DFT results

Q: What does ωB97X-D3(BJ) give for gaseous CoOCl2⁺ (quintet, rearranged, cation of: dichlorooxocobalt)?
A: The zero point energy (ZPE) is 0.115 eV.

Q: What does DFT-r2SCAN give for hexagonal rhenium diboride (remark: not checked against measurements)?
A: The aa component of the squared intraband plasma frequency, (ħω_p,aa)² is 21.0 eV² and the (ħω_p,c)² is 72.9 eV².